Calculated properties

Calculations on an O vacancy with Mg in place of Hf beside it near the interface of amorphous HfO2 on amorphous In2O3 (z = 0.6 Å into amorphous In2O3, with z = 0 at interface 1) with HISS (remark: one site in one model; a metastable level in HSE06; a nearby site is lower; a lower state of another sort isn't counted; the same calculation in HSE06 missed its lab check) yield a +1/0 CTL referenced to the VBM of amorphous In2O3 of 1.37 eV.